Calculated properties

Compound  Case  Method  Remark  lg(k_des/s⁻¹) at T = 200 °C  lg(k_des/s⁻¹) at T = 300 °C  lg(k_des/s⁻¹) at T = 400 °C
Cu(acac)2 adsorbed on Al-terminated θ-CuAl2(001)  acac: acetylacetonate  detailed balance with unit sticking on optB88-vdW//rev-vdW-DF2  the same calculation in rev-vdW-DF2 missed its lab check on binding energies; the surface itself rearranges  -32.6  -23.4  -17.0
Al(CH2CHCH2)I2* on Al-terminated NiAl(100)  -  detailed balance with unit sticking on r²SCAN+rVV10//rev-vdW-DF2  the same calculation in rev-vdW-DF2 missed its lab check on binding energies  -22.0  -14.8  -9.7
cyclo[CH2CH2CH2CH2CH2CH2CH2CH2](ads) on Pt(111)  -  detailed balance with unit sticking on rev-vdW-DF2  this method missed its lab check on binding energies  7.6  9.2  10.2
O2 adsorbed on the Al/Ru-terminated RuAl(110) surface  -  detailed balance with unit sticking on rev-vdW-DF2  this method missed its lab check on binding energies; some starts fell apart, so it may be short-lived  -7.2  -3.1  -0.3